First-principles data

At the DFT-PBE level, the Si_In defect (site 3 of 3) in rhombohedral In₃Ga₃PAs₅ (R3) (1 in 12) (remark: doubtful: it includes the strain energy of another functional's geometry) shows a ΔE_sub of 0.49 eV.

At the PET-OMAD-S (machine-learned potential) level, the (010) surface of marcasite-type osmium diphosphide (11.8 Å film) shows a surface formation energy of 2.04 J m-2.

At the PET-OMat-S (machine-learned potential) level, the neutral v_C defect (next to 2 Nb, 1 Ta and 3 V) in triclinic VTaNbC₃ (P1̄) (24-atom cell, from the pure elements) shows an E_form of -0.27 eV.

At the PBE0@PBE level, a thin (110)-oriented layer of cadmium pyroarsenate (Cd₂As₂O₇) (about 11 Å thick, with Se for the outermost O) shows an ionization potential (IP) of 7.50 eV.